Simulation summary

rhombohedral GaZn3La4 (R-3m, #166) was studied in r²SCAN, where its formation enthalpy equals -0.40 eV per atom.

Within HSE06, Zr2AuAg (P4mm) (remark: doubtful: it includes the strain energy of another functional's geometry) is found to have a formation enthalpy of -0.36 eV per atom.

monoclinic InAlB6N6P2 (C2, #5) was studied in TM (remark: doubtful: it includes the strain energy of another functional's geometry), where its formation enthalpy equals -0.40 eV per atom.

orthorhombic Ta2Ti3Zr3N2 (Fmmm, #69) was studied in SevenNet-l3i5 (machine-learned potential), where its formation enthalpy equals -0.61 eV per atom.

Within PET-MAD-S 1.6 (machine-learned potential), orthorhombic CaBa2F6 (Immm, #71) is found to have a formation enthalpy of -4.20 eV per atom.

Within r²SCAN, orthorhombic AlHf3N (Cmcm, #63) is found to have a formation enthalpy of -1.05 eV per atom.

monoclinic WNiCa2O6 (P21/c, #14) was studied in r2SCAN+rVV10, where its formation enthalpy equals -2.68 eV per atom.

tetragonal AlMo2Ti3 (P4/mmm, #123) was studied in PET-OMat-S (machine-learned potential), where its formation enthalpy equals -0.22 eV per atom.

rhombohedral In3MgLa3Sr (R3m, #160) was studied in PET-MAD-S 1.6 (machine-learned potential), where its formation enthalpy equals -0.50 eV per atom.

hexagonal NiHfGe (P63mc, #186) was studied in TM (remark: doubtful: it includes the strain energy of another functional's geometry), where its formation enthalpy equals -0.82 eV per atom.

Within PBEsol, tetragonal Zn3Au2Nb (P4/mmm, #123) is found to have a formation enthalpy of -0.17 eV per atom.

Within r²SCAN, Mn6Co5Ge (Cmmm) (remark: doubtful: it includes the strain energy of another functional's geometry) is found to have a formation enthalpy of -0.21 eV per atom.

Ti4MoWSe2Te10 (Cm) was studied in HSE06 (remark: doubtful: it includes the strain energy of another functional's geometry), where its formation enthalpy equals -0.55 eV per atom.

Within SOGGA, orthorhombic Sn2ZnHgSb4 (Ama2, #40) (remark: doubtful: it includes the strain energy of another functional's geometry) is found to have a formation enthalpy of 0.07 eV per atom.

Within TM, tetragonal CrGeO4 (I41md, #109) (remark: doubtful: it includes the strain energy of another functional's geometry) is found to have a formation enthalpy of -1.88 eV per atom.

Within r²SCAN, LaIrAl (Pnma) is found to have a formation enthalpy of -0.89 eV per atom.

Within SevenNet-0+D3(BJ) (machine-learned potential), Zn3STe2 (Imm2) is found to have a formation enthalpy of -0.51 eV per atom.

Within PET-MAD-S 1.6+D3(BJ) (machine-learned potential), monoclinic Bi4STe5 (Cm, #8) is found to have a formation enthalpy of -0.31 eV per atom.

Within PBEsol, Cd4Zn4Se7Te (P3m1) is found to have a formation enthalpy of -0.54 eV per atom.

Within r²SCAN, PdNiSn (P-62m) is found to have a formation enthalpy of -0.26 eV per atom.

monoclinic Pb6SnGeSe8 (Cm, #8) was studied in rVV10, where its formation enthalpy equals -0.34 eV per atom.

Within LDA, K2Fe2AlGaH12 (C2) (remark: doubtful: it includes the strain energy of another functional's geometry) is found to have a formation enthalpy of -0.30 eV per atom.

TiCo6Si6 (P6/mmm) was studied in r²SCAN, where its formation enthalpy equals -0.46 eV per atom.

Within PBEsol, trigonal PbLaSbO6 (P312, #149) is found to have a formation enthalpy of -1.89 eV per atom.